aqueous ligand substitution [MoF5(H2O)]⁻ + F⁻ → [MoF6]²⁻ + H2O by r2SCAN-D4/SMD//B3LYP-D4 with 12 explicit outer waters (remark: the same calculation in ωB97M-V/SMD missed its lab check; the method's mean absolute error on like measurements is 1.9 log units) => log K for binding at 25 °C -1.9
solution-phase equilibrium C3H5O3⁻ + [Ni(H2O)6]²⁺ ⇌ [Ni(C3H5O3)(H2O)4]⁺ + 2 H2O (solvent: water), ligand, in any protonation state: L-lactate by ωB97M-V/SMD//B3LYP-D4 with 12 explicit outer waters (remark: this method missed its lab check; the method's mean absolute error on like measurements is 1.8 log units) => log K for binding at 25 °C 6.3, ΔrG° at 25 °C -35.8 kJ mol⁻¹
the aqueous equilibrium [Sr(H2O)9]²⁺ + C3H2O4²⁻ ⇌ [Sr(C3H2O4)(H2O)6] + 3 H2O, ligand, in any protonation state: malonate by ωB97M-V/SMD//B3LYP-D4 with no outer waters (remark: this method missed its lab check; the method's mean absolute error on like measurements is 8.1 log units) => log K for binding at 25 °C 7.1, ΔrG° at 25 °C -40.3 kJ mol⁻¹
reaction [Fe(H2O)6]³⁺ + C2H3N3 ⇌ [Fe(C2H3N3)(H2O)5]³⁺ + H2O in aqueous solution, ligand, in any protonation state: 1,2,3-triazole by r2SCAN-D4/SMD//B3LYP-D4 with no outer waters (remark: the same calculation in ωB97M-V/SMD missed its lab check; the method's mean absolute error on like measurements is 8.8 log units) => log K for binding at 25 °C 1.3